With PET-OMat-S (machine-learned potential), we obtain for Co2Sn (space group P63/mmc) a heat of formation of 0.1 eV atom⁻¹.